compound & theory & energy relative to the unstrained binaries [meV per cation] \\
\hline
Al$_{16}$Ga$_{30}$In$_{2}$N$_{48}$ doped with tin and strained to +0.6% & HSE (32% exact exchange) & 23 \\
O in Al26Ga22N48 & HSE (32% exact exchange) & 11 \\
Sn in Al38Ga8B2N48 at −1.5% strain & HSE (32% exact exchange) & 104 \\
Al$_{28}$Ga$_{19}$B$_{1}$N$_{48}$ doped with tin and strained to −2% & HSE (32% exact exchange) & 88 \\
Al$_{20}$Ga$_{26}$B$_{2}$N$_{48}$ doped with germanium and strained to −1.5% & HSE (32% exact exchange) & 111 \\
Al$_{36}$Ga$_{12}$N$_{48}$ doped with carbon and strained to −2% & HSE (32% exact exchange) & 50 \\
Se center in Al$_{28}$Ga$_{20}$N$_{48}$ & HSE (32% exact exchange) & 11 \\
C in Al16Ga28In4N48 at +2% strain & HSE (32% exact exchange) & 51 \\
Al$_{22}$Ga$_{22}$In$_{4}$N$_{48}$ doped with carbon and strained to −1% & HSE (32% exact exchange) & 65 \\
C in Al17Ga29B2N48 at −0.85% strain & HSE (32% exact exchange) & 89 \\
Sn center in Al$_{39}$Ga$_{6}$In$_{3}$N$_{48}$ & HSE (32% exact exchange) & 42 \\
S center in Al$_{43}$In$_{5}$N$_{48}$ & HSE (32% exact exchange) & 57 \\